DFT results

When an Al vacancy near the interface of SiO2 on the polar faces of Al0.25Ga0.75N (5.9 Å into the Al0.25Ga0.75N from interface 1, the metal face, (0001), of Al0.25Ga0.75N against SiO2, at a site bonded to 4 N) is calculated with r2SCAN (remark: one site in one model; the defect moves or rebonds away from this site; not converged with the cell's size; an unsure charge correction; a broken-symmetry spin state; the same calculation in HSE06 missed its lab check), the transition level above valence band of Al0.25Ga0.75N (+3/0) is 0.27 eV. When an N dangling bond (backed by two Si) with added F near the interface of Si3N4 on the polar faces of Al0.25Ga0.75N (3.3 Å into the amorphous Si3N4 from interface 1, the metal face, (0001), of Al0.25Ga0.75N against Si3N4) is calculated with HISS (remark: one site in one model; a lower structure may be missing; the passivant doesn't stay bonded at the defect; the defect moves or rebonds away from this site; a nearby site is lower; a lower state of another sort isn't counted; the same calculation in HSE06 missed its lab check), the transition level above valence band of Al0.25Ga0.75N (0/-1) is 1.72 eV.